{"compound": "Y₅SiSe₄", "space_group": "I4/m, tetragonal", "method": "DFT-r2SCAN", "occupation n_4d per Y atom": 2.1, "occupation n_3p per Si atom": 3.2, "centroid of the occupied Si 3p PDOS (EF = 0) [eV]": -2.27, "occupation n_4p per Se atom": 4.6, "centroid of the occupied Se 4p PDOS (EF = 0) [eV]": -5.03}
{"compound": "Ti₂WZn intermetallic", "space_group": "Fm3̄m, cubic", "method": "DFT-r2SCAN", "formation energy [eV atom⁻¹]": -0.08}
{"compound": "cesium zirconium fluoride (Cs₃ZrF₇)", "space_group": "Cm, monoclinic", "method": "DFT-r2SCAN", "conduction-band density-of-states effective mass [m0]": 0.54, "electron effective density of states (Nc) at room temperature [per cm³]": 1e+19, "splitting between the lowest and second-lowest conduction bands [eV]": 0.21, "hole effective mass mh* [m0]": 38, "hole DOS effective mass [m0]": 21, "NV (300 K) [per cm³]": 2.4e+21}
{"compound": "TlAuVCl6", "space_group": "P1", "method": "r2SCAN+U+rVV10", "average electron effective mass [m0]": 7.80}